{"compound": "OsSi", "space_group": "Pm-3m", "system": "interstitial N next to a vacancy of Si", "method": "RPBE", "remark": "not checked against measurements", "formation energy relative to that of N's most stable site (extreme Os-rich limit, where a native defect costs no energy) [eV]": 0.00, "formation energy relative to that of N's most stable site (extreme Si-rich limit, where a native defect costs no energy) [eV]": 1.94, "formation energy relative to that of N's most stable site (chemical potentials midway between their two extremes) [eV]": 0.06}
{"compound": "Pt2Al3", "space_group": "P-3m1", "system": "interstitial N, having pushed one Pt off its site", "method": "RPBE", "remark": "not checked against measurements; a lower pair with a displaced host atom isn't counted", "formation energy relative to that of N's most stable site (extreme Pt-rich limit, where a native defect costs no energy) [eV]": 0.00, "formation energy relative to that of N's most stable site (extreme Al-rich limit, where a native defect costs no energy) [eV]": 1.80, "formation energy relative to that of N's most stable site (chemical potentials midway between their two extremes) [eV]": 0.63}